Computed values

Task: estimate the optB88-vdW//rev-vdW-DF2 result for adsorbed SiH3OC(CH3)(CHC(CH3)(O)) on Ir(111) (remark: the same calculation in rev-vdW-DF2 missed its lab check; a lower, chelated state may have been missed).
Answer: adsorption energy (negative if bound) -1.56 eV and formation energy (against CH4(g), H2O(g), SiH4(g) and H2(g)) 3.44 eV

Task: estimate the r²SCAN result for an O atom (bonded to 2 Ga and 1 Zn; 2.69 Å from the defect) at interstitial H (charge -1; as a hydroxyl; nearest metals Ga at 2.4 Å, Zn at 2.5 Å, Zn at 2.6 Å, In at 2.7 Å and In at 2.8 Å) in amorphous phase of InGaZnO4 (3 K/ps quench) (remark: not checked against measurements; a learned potential made the glass; metals trap two of the electrons, and in HSE06 such forms are almost never as stable as charge +1; includes a lasting rearrangement of the glass; without the cell's charged background, about 0.2 eV higher per unit of positive charge; with the core hole its sign may differ).
Answer: initial-state O 1s binding-energy shift (relative to its element's mean in the defect-free film) 0.06 eV and initial-state O 1s binding-energy shift (relative to the same atom without the defect) -0.38 eV

Task: estimate the r2SCAN+rVV10 result for a 180° wall with an (010) wall plane in the polar o-phase (Pca2_1) of ZrO2 (with the tetragonal pattern kept and the polar layers shifted by half a cell, at +2% biaxial strain across the polar axis) (remark: not checked against measurements).
Answer: calculated band gap (of a single domain, on the supercell's k-mesh) 4.39 eV, calculated band gap (with the walls, on the supercell's k-mesh) 4.40 eV, valence band edge relative to a single domain's 0.01 eV and conduction band edge relative to a single domain's 0.01 eV

Q: What does ωB97X-D3(BJ) give for the transition state of the gas-phase oxidative addition Rh(acac) + H2 → RhH2(acac) (singlet path, step 2 of 2; acac: acetylacetonate)?
A: The H-H distance (bond that the reaction breaks) is 1.24 Å, the H-H Mayer bond order (bond that the reaction breaks) is 0.25, the Rh-H distance (shorter bond that the reaction forms) is 1.54 Å, the Rh-H Mayer bond order (shorter bond that the reaction forms) is 0.74, the Rh-H distance (longer bond that the reaction forms) is 1.56 Å and the Rh-H Mayer bond order (longer bond that the reaction forms) is 0.72.

Task: estimate the r²SCAN result for B at the coincidence interface of Rh(111) with Ti-terminated TiN(111) (one solute atom per 1.00 nm², matched at 16:13 surface cells, rotated by 13.9°, TiN strained by -0.4% and -0.4%) (remark: not checked against measurements; an idealized interface, with no sites tried inside the TiN; the conductor would break within itself first).
Answer: free-surface segregation energy from an interstitial site in bulk Rh (negative if bound) (solute on the Rh fracture surface) -0.33 eV

Q: What does r2SCAN+rVV10 on rescaled rev-vdW-DF2 geometries give for one Hf-for-Si substitution 3.1 Å deep in C54-type TiSi2(111) with Si termination (axes a < b < c) (remark: the same calculation in rev-vdW-DF2 missed its lab check on pure metals; the clean surface is partly reconstructed)?
A: The substitution energy (Hf taken from solid Hf, Si returned to solid Si) is 0.70 eV and the segregation energy (from the like site 4.4 Å deep, negative if this site is favored) is -0.50 eV.

Task: estimate the PBEsol on HSE06 geometries result for the lanthanum–hydrogen complex (La(Hf)–H(i)) in monoclinic HfO2 (charge -1, spin 1/2, about C1 symmetry, nucleus: Hf with 7 O at 2.03 to 2.26 Å and 1 H at 2.37 Å, with the most spin) (remark: hardly checked against measurements for such a metal; this charge is never the stable one; the orbital term is left out, and may be large; the isotropic part lacks core polarization).
Answer: isotropic ¹⁷⁷Hf hyperfine coupling a 1.21 MHz and axial ¹⁷⁷Hf hyperfine coupling b (A∥ = a + 2b) 6.57 MHz

Q: What does r2SCAN-D4//ωB97X-D3(BJ) give for the gas-phase dissociative electron attachment e⁻ + AlH3(py) → AlH2(py)⁻ + H (py: pyridine) (remark: not checked against measurements; a ground state's spin is unsure)?
A: The thermochemical threshold energy at 0 K is 2.47 eV.

Q: What does optB88-vdW//rev-vdW-DF2 give for the SiH3 adsorbate on a NiSi(111) slab with Ni/Si termination and 1.9 preadsorbed C5H5 per nm² (1.54 nm² cell) (remark: the same calculation in rev-vdW-DF2 missed its lab check on clean surfaces)?
A: The formation energy (against SiH4(g) and H2(g)) is -0.98 eV.

Task: estimate the r2SCAN ΔSCF on r2SCAN+rVV10 geometries result for a C atom (bonded to 3 H and C; one of 3 alike) of intact adsorbed (2,4-dimethylpentadienyl)(ethylcyclopentadienyl)ruthenium on adsorbate-free Ru (0001) facet (coverage 0.99 per nm²) (remark: not checked against measurements; partly dissociated, with a bond stretched by over 18%).
Answer: core-level C 1s binding-energy shift (relative to C bonded to 3 H and C in gaseous Ru(EtCp)(dmpd), 1.51 Å from its heavy neighbour, after adding the adsorbate-free surface's work function) -0.18 eV, initial-state part of the C 1s shift (relative to C bonded to 3 H and C in gaseous Ru(EtCp)(dmpd), 1.51 Å from its heavy neighbour, after adding the adsorbate-free surface's work function) 1.65 eV and final-state (screening) part of the C 1s shift (relative to C bonded to 3 H and C in gaseous Ru(EtCp)(dmpd), 1.51 Å from its heavy neighbour, after adding the adsorbate-free surface's work function) -1.83 eV

Task: estimate the LAK on r2SCAN geometries result for an O atom (bonded to 3 In and 1 Zn; 2.84 Å from the defect) at an O vacancy holding two H (charge +2; as one H on metal and a hydroxyl; the missing O was bonded to 4 In; nearest metals In at 2.1 Å, In at 2.2 Å, In at 2.7 Å, In at 3.1 Å and In at 3.5 Å) in amorphous In-Zn oxide (In:Zn = 2:1) (remark: such values missed their lab check; a learned potential made the glass; the sign means little, as η is near 1).
Answer: quadrupole coupling C_Q of ¹⁷O -3.29 MHz

Task: estimate the r2SCAN+rVV10 result for zinc blende GaN with Mg on 12.5% of the cation sites and Ti on 12.5% of the cation sites (stress-free, one quasi-random Ga36Mg6Ti6N48 cell) (remark: not checked against measurements).
Answer: energy relative to the wurtzite phase 3.0 meV per formula unit

Q: What does HSE give for the carbon–oxygen complex (C(Si)–O(i)) in β-N4Si3 (charge -1, spin 1/2, about C1 symmetry, nucleus: N with 3 Si at 1.74 Å, 2.77 Å from the atom with the most spin) (remark: this charge is never the stable one)?
A: The net p spin on the atom (in its PAW sphere) is 0.037 electrons.

Task: estimate the PBEsol ΔSCF on r2SCAN geometries result for Pb on Si's site in α-quartz SiO2 (P3221) (charge 0, atom: Si with 4 O at 1.60 to 1.62 Å, 3.3 Å from the defect) (remark: such values missed their lab check; the frozen core may make Si's shifts 10 to 20% too large).
Answer: core-level Si 2p binding-energy shift (relative to the perfect crystal) -0.33 eV

Task: estimate the r2SCAN+rVV10 result for RuO4 adsorbed on Si(100)-(2×1), with one OH and one H on each dimer, and every OH on the same side of the row (coverage 0.85 per nm², intact) (remark: not checked against measurements; the gap nearly closes, so it's sensitive to the cell and method; at best metastable, as a reacted form is lower in r2SCAN+rVV10; a bond of the surface opens).
Answer: adsorption energy (negative if bound) -2.82 eV

Q: What does GGA-PBEsol give for AlB2-type TaB2 (P6/mmm) (remark: not checked against measurements)?
A: The Fermi surface area summed over both spins is 53.3 Å⁻², the mean Fermi velocity is 9.90 ×10⁵ m/s and the density of states at the Fermi level is 0.318 states/(eV atom).